r2SCAN+rVV10 gives Sb$_{2}$S$_{3}$ (21$\bar{1}$) in P2$_{1}$/m (outermost layer Sb$_{2}$S$_{3}$, subsurface Sb$_{2}$S$_{3}$) a mean in-plane tensile surface stress of -0.3 N/m.